Calculated properties

With PBEsol, we obtain for Ag_6 on Si(111) terminated with 1 ML CH₃, counted as one CH₃ per top Si atom (no reaction with the surface) (remark: the same calculation in r2SCAN+rVV10 missed its lab check; may include a change of the surface itself) an energy of the heaped or upright form less the flat-lying form of 0.07 eV.
Calculations on antipolar orthorhombic (Pbca) ZrO2 with Co on 6.25% of the cation sites and compensating vacancies on 3.12% of the O sites (stress-free, one quasi-random Zr30Co2O62 cell) with HSE06 on r2SCAN+rVV10 geometries (remark: not checked against measurements) yield an energy referenced to the polar Pca21 structure of -3.8 meV per formula unit.
With RPBE-D3//r2SCAN+rVV10, we obtain for H2O adsorbed on fluorinated anatase TiO2(001), with 4.7 terminal F per nm² (coverage 0.78 per nm², intact) (remark: not checked against measurements; the real surface's reconstruction is left out) an adsorption energy (negative if bound) of -0.66 eV.
With B2GP-PLYP-D3(BJ)//ωB97X-D3(BJ), we obtain for RuO(OH)⁺ formation from gas-phase RuO₂(OH) (e⁻ + RuO₂(OH) → RuO(OH)⁺ + O + 2e⁻) (remark: not checked against measurements) a thermochemical onset at 0 K of 13.27 eV.
Calculations on the reaction Ru(EtCp)2 → C14H17Ru* + H* (by C-H scission; Ru(EtCp)2 = bis(ethylcyclopentadienyl)ruthenium) at a full inhibitor layer of 3-hexyne (bound by hexyne → C6H9* + ½ H2; 2.7 per nm²) on Cu(111) (clean surface) (1.48 nm² supercell) with optB88-vdW//r2SCAN+rVV10 (remark: not checked against measurements; an unconfirmed saddle; the inhibitors move aside, over an unknown barrier) yield an apparent activation energy relative to the separated reactants of 1.11 eV, a surface reaction barrier starting from the adsorbed state of 1.91 eV and a transition-state energy difference between the inhibited and uninhibited surfaces (inhibited − uninhibited, each at its best site) of 0.93 eV.
Calculations on SO₂ on freestanding 1L-MoS₂ (associative (non-dissociative) adsorption at 0.72 nm⁻²) with rev-vdW-DF2//r2SCAN+rVV10 (remark: not checked against measurements) yield an adsorption energy (negative if bound) of -0.22 eV.
Calculations on the APB on (110) in AlN (#216) (with an in-plane translation away from the ideal structure) with PBEsol on r2SCAN geometries (remark: not checked against measurements) yield a fault energy per unit area of 5760 mJ/m².
With r2SCAN+rVV10//rev-vdW-DF2, we obtain for formation of adsorbed HI from TiI* and H*, leaving Ti*, on N/Ti-terminated TiN(100) (remark: this method puts whole depositions too far uphill) a reaction energy at infinite separation of the adsorbed species of 2.76 eV.
With transition-state theory on rev-vdW-DF2//r2SCAN+rVV10, we obtain for (dimethylamino)trimethylsilane adsorbed on Mo(110) (clean surface) (surface cell area 1.12 nm², p = 10 Pa) (remark: this method missed its lab check on desorption) a log10 of the equilibrium site occupancy (fraction of sites) by the intact molecule at 250 °C, neglecting reactions of -4.0.
Calculations on the aqueous cleavage of the Sn-O bond of Sn(CH3)(OH)2-OSn(OH)2CH3 (a cluster model of a tin-oxo resist) by HCl (3 further explicit waters, etchant at 1 mol/L, its parts already together, a path on which the metal first binds the new group) with ωB97M-V/SMD//B3LYP-D4 (remark: this method missed its lab check; the metal has fewer neighbors than in many solids, so may react far more easily than its film; the metal may hold too few waters; ωB97M-V's barriers on metals are below measured ones; forms with a further bridge, which can be much lower, were left out) yield a largest free energy barrier at 25 °C measured from the reactants or any preceding minimum of 32.0 kJ/mol and a log10(k_Eyring/s⁻¹) per bond at 25 °C with 1 mol/L pre-associated etchant of 7.2.
Calculations on a boron atom occupying a silicon lattice site complexed with the oxygen interstitial (B_{Si}–Oᵢ) in 4H-SiC (4H polytype, charge 0, spin 1/2, on the hexagonal site of Si, about C1 symmetry, nucleus: C with 4 Si at 1.87 to 1.89 Å, 2.83 Å from the atom with the most spin, mean of 2 alike) with HSE06 yield a smallest-magnitude principal value of the ¹³C hyperfine tensor of 21.3 MHz, an A(¹³C) principal value (second largest in magnitude) of 21.5 MHz, a ¹³C hyperfine tensor eigenvalue with the largest absolute value of 34.8 MHz and a core polarisation term of the ¹³C isotropic HFCC of -4.20 MHz.
Calculations on the aqueous oxidation of the Ge-Ge bond of GeHF2-GeH3 (a cluster model of germanium) by H2O2 (3 further explicit waters, etchant at 1 mol/L, multistep oxidation) with r2SCAN-D4/SMD//B3LYP-D4 (remark: this method missed its lab check; ωB97M-V's barriers for Ge and SiGe are far above those from measured etch rates) yield a largest free energy barrier at 25 °C measured from the reactants or any preceding minimum of 68.7 kJ/mol and a log10 of the Eyring rate constant per bond (s⁻¹) at 25 °C and 1 M etchant of 0.8.
Calculations on the TS1 structure for attack of H₃PO₄ on Ti(OH)₃-OTi(OH)₃ (a molecular model of TiO₂) leading to Ti–O cleavage in water (3 further explicit waters, etchant at 1 mol/L, a path on which the metal first binds the new group; at this point: Ti-O forms) with B3LYP-D4/C-PCM yield a Ti–O distance to the leaving group of 1.798 Å, an abs(ν_imag) of 86 cm^-1, an interatomic distance r(Ti-O) for the developing bond of 2.870 Å and a bond angle between the attacking and departing groups of 78 degrees.
Calculations on amorphous Ti₇₂Si₁₈N₁₀ (a-Ti₇₂Si₁₈N₁₀) (simulated melt quench, clamped nuclei) with LDA + Kubo-Greenwood on PBEsol geometries (remark: the same calculation in r2SCAN missed its lab check on glasses; a learned potential made the glass) yield a ρ0 of 182 micro-ohm cm.
With LAK on r2SCAN geometries, we obtain for an O atom (neighbours Ga at 1.85 Å (which has 3 O), In at 2.09 Å (4 O), In at 2.10 Å (6 O); 2.98 Å from the defect) at an O vacancy (charge +1; the missing O was bonded to 1 In, 1 Ga and 1 Zn; nearest metals Ga at 1.9 Å, Zn at 2.1 Å, Zn at 2.6 Å, In at 3.0 Å and Ga at 3.7 Å) in amorphous multicomponent oxide with In, Ga and Zn cations in a mole ratio of 2:1:2 (remark: not checked against measurements; a learned potential made the glass; this form is never the stable one in HSE06) a ¹⁷O Fermi contact term of -63.3 MHz, a smallest-magnitude principal value of the ¹⁷O hyperfine tensor of -52.3 MHz, a ¹⁷O hyperfine principal value (intermediate in magnitude) of -52.6 MHz and an oxygen-17 principal hyperfine parameter A of largest magnitude of -85.1 MHz.
With ωB97X-D3(BJ), we obtain for gaseous Rh(C5Me5)(C2H4)⁺ (doublet, cation of: (ethylene)(pentamethylcyclopentadienyl)rhodium) a min. Rh-C distance (centre to ligand) of 2.130 Å, a longest center-to-ligand Rh–C distance of 2.229 Å and a C2H4-Rh-C5Me5 angle of 138 degrees.
With harmonic transition-state theory on optB88-vdW//rev-vdW-DF2, we obtain for the reaction TaCl5* + AlI3* → AlClI3* + TaCl4* on Al-terminated Al3Ta(110) (remark: the same calculation in rev-vdW-DF2 missed its lab check on barriers; the path may rise further; a much lower path may exist; only an estimate, as no saddle converged; further bonds break past the saddle) a 200 °C forward rate constant per site at unit coverages, log10(k/s⁻¹) of -0.8, a 300 °C forward rate constant per site at unit coverages, log10(k/s⁻¹) of 1.6 and a 400 °C forward rate constant per site at unit coverages, log10(k/s⁻¹) of 3.3.
With PBEsol on r2SCAN+rVV10 geometries, we obtain for a freestanding (1̄11)-oriented monoclinic HfO₂ (P21/c) thin film with a thickness of 6 cation layers (clean surfaces, 2 Nd substituting for Hf and 1 O vacancy per 44 Å² cell, dopants in the surface cation layer) (remark: not checked against measurements) a solution energy (taking up hexagonal Nd2O3 and giving off monoclinic HfO2) of -0.483 eV per Nd and a change in vacuum-level discontinuity on dopant incorporation (surface near the dopants minus remote surface) of -1.37 eV.
With PBEsol, we obtain for a freestanding 0.2 nm thick membrane with (0001) surface orientation, made of Co (#194) (1-atom-thick layer) (remark: not checked against measurements) an energy per atom relative to the bulk crystal at 0 K of 1.759 eV per atom and an excess energy normalized by the nominal surface area at 0 K of 2.70 J m-2.
Calculations on the gas-phase ion-pair formation e⁻ + ScHEt2 → ScEt2⁺ (rearranged) + H⁻ + e⁻ with CCSD(T)//ωB97X-D3(BJ) (remark: not checked against measurements) yield a thermochemical onset at 0 K of 7.88 eV.
With r²SCAN, we obtain for an In atom (neighbours O at 2.01, 2.04, 2.06 and 2.10 Å; nearest metal Zn at 2.88 Å; 4.49 Å from the defect) at an O vacancy (charge +1; the missing O was bonded to 2 Ga and 1 Zn; nearest metals Ga at 1.7 Å, Zn at 2.9 Å, Ga at 3.0 Å, Ga at 3.1 Å and Ga at 3.3 Å) in amorphous multicomponent oxide with In, Ga and Zn cations in a mole ratio of 1:3:2 (remark: a learned potential made the glass; this form is never the stable one in HSE06) a Ns↑ − Ns↓ in the atom's PAW sphere of 0.008 electrons, a p contribution to the atom's net spin in its projector augmented-wave (PAW) sphere of 0.004 electrons and a d-orbital spin population in the atom's PAW sphere of 0.000 electrons.
Calculations on LaRu2Si2 (I4/mmm) (r2SCAN structure) with PBEsol + Boltzmann transport with a constant mean free path (remark: the same calculation in r2SCAN missed its lab check; so anisotropic that a polycrystal's value can lie far from the mean) yield an apparent carrier concentration from the magnitude of the mean Hall coefficient at 295 K of 2.27 ×10²² cm⁻³ and a μH/λ at 295 K (mean free path λ in nm) of 1.68 cm² V⁻¹ s⁻¹.
Calculations on the reaction CH₃CHCCCH₂* → CH₃CCCCH₂* + H* on Ru/Si-terminated CsCl-type RuSi(110) with rev-vdW-DF2 (remark: not checked against measurements) yield a reaction energy at infinite separation of the adsorbed species of 0.89 eV.
Calculations on Sn on As's site in zinc-blende AlAs (F-43m) (charge -1) with HSE06 yield an interatomic separation r(Sn-Al) for the 4 Al atoms closest to Sn of 2.55 Å and a longitudinal force constant ΦL(Sn–Al) for the 4 Al atoms nearest to Sn of 7.7 eV/Å².